DFT results

Hf5Si3 (space group P63/mcm), Sb substituting for Si, 1 in 12
functional: SCAN
remark: doubtful: it includes the strain energy of another functional's geometry
substitution energy E_sub: 0.84 eV

Ti₆NO(101̄1) slab (space group P3̄1c, #163), 8.0 Å thick film
functional: hybrid DFT (HSE06)
remark: doubtful: it includes the strain energy of another functional's geometry
γ_surf: 2.49 J m-2

ZrTaC (space group P2/m, #10)
functional: mBEEF
density of electronic states g(E) within roughly 0.4 eV on either side of the Fermi level: 0.614 states/eV per atom

V₈Cr(1 0 1) slab (space group I4/mmm, #139), 11.1 Å thick film
functional: hybrid DFT (HSE06)
density of electronic states g(E) within roughly 0.2 eV on either side of the Fermi level: 0.958 states/eV per atom

Ti₃Pd₂Al₂ (space group R3̄m, #166), point defect V_Ti⁰ (next to 6 Al, 6 Pd and 2 Ti), 28-atom supercell, elemental reference states
functional: DFT (r2SCAN)
E_f: 1.56 eV

LiCaAs, thin (001)-oriented layer, thickness of about 8 Å, with substitution of the outermost Ca by Sr
functional: PBEsol+D3
computed minimum vertical band gap: 0.423 eV

Hf₂ZrC₂ (space group R3̄m, #166)
functional: r2SCAN-L
density of electronic states g(E) within roughly 0.4 eV on either side of the Fermi level: 0.487 states/eV per atom

FeAl₂ (space group P4/mmm, #123), point defect Zn_Fe, 1/8 substitution
functional: MACE-MPA-0 (machine-learned potential)
substitution energy E_sub: 1.32 eV

La2AgCu (space group Pmn21), (010) surface, 15.0 Å film
functional: HSE12
work function φ: 2.43 eV

Mg₃La(0001) slab (space group P6₃/mmc, #194), 10.5 Å thick film
functional: DFT-PBEsol
work function φ: 3.30 eV

InGa₂Al₄N₇ (space group R3m, #160), point defect C_N (site 5 of 7), 1/21 substitution
functional: DFT-PBEsol
substitution energy E_sub: 3.59 eV

Hf6ZrC3N4 (space group C2/m), neutral C vacancy (site 1 of 2), 42-atom cell, from the pure elements
functional: r2SCAN+SOC
remark: doubtful: it includes the strain energy of another functional's geometry
E_f: 2.12 eV